Calculated properties

(1 0 0) GaZn₂PN₄ surface (I4̄, No. 82), 4.5 Å slab by r2SCAN → conduction band minimum below the vacuum level 4.66 eV
Cs2NiBr5 (I4mm), (100) surface, 7.5 Å film by r2SCAN+rVV10 → conduction band minimum below the vacuum level 5.58 eV
(112̄0) PbMgSSe surface (P6̄m2, No. 187), 8.0 Å slab by r2SCAN → conduction band minimum below the vacuum level 3.41 eV
RhInBr₆ (C2, No. 5), two-dimensional structure, layer count 2 by r2SCAN+D3(BJ) → conduction band minimum below the vacuum level 4.81 eV